formula, space group, theory, ScRu2As2–ScIr2As2 mixing energy (I4/mmm endmembers as reference) [meV atom⁻¹]
ScIrRuAs2, "F222, no. 22", SevenNet-0 (machine-learned potential), -10.95